First-principles data

- orthorhombic LaGe₅ [Immm, no. 71], Sn substituting for Ge (Sn_Ge) (10-fold site), 1 of 20 replaced: DFT-HSE06 electronic density of states near the Fermi level (within about 0.4 eV) 0.344 states/eV per atom
- tetragonal SrRhNiGa₂ (100) surface [I4̄m2, no. 119], thickness t = 4.1 Å: DFT-PBEsol workfunction 3.60 eV